At the rev-vdW-DF2 level, PF3 adsorbed on Ni-terminated δ-Ni2Si(100) (axes b < a < c) precovered with 15.3 Si per nm² (1.05 nm² cell) shows an intramolecular F–P bond length of the adsorbed species of 1.59 Å.